Simulation summary

crystal & symmetry & system & theory & calculated electronic band gap [eV] \\
\hline
cubic ordered Mg$_{0.75}$Hg$_{0.25}$Te & P$\bar{4}$3m, cubic & under an applied pressure of 6 GPa & WC & 1.3 \\
rhombohedral Cd$_{2}$RuZn$_{3}$ & R$\bar{3}$m, rhombohedral & - & HSE06 & 0.0 \\